DFT results

Calculations on FeB2 (iron diboride) [P6/mmm, #191] with PBEsol+DMFT yield a largest local d moment surviving at long times in the paramagnet of 0.440 μB, a maximum instantaneous local moment of a d shell of 1.701 μB and a quasiparticle mass renormalization of 1.504. With r2SCAN+rVV10, we obtain for Zr2WReS8 [Pmm2, #25] (applied [100]–[001] shear of +4.5%) an electronic DOS in a window of about ±0.4 eV centered on the Fermi energy of 0.347 states/eV per atom, a strain energy per atom of 5.597 meV per atom and a shear stress of 2.017 GPa. With GGA-PBEsol, we obtain for SrPbW2Se8 [I-4, #82] a formation energy per atom of -0.43 eV per atom. With GGA-PBEsol, we obtain for CsDyO2 [R-3m, #166] a formation energy per atom of -2.66 eV per atom.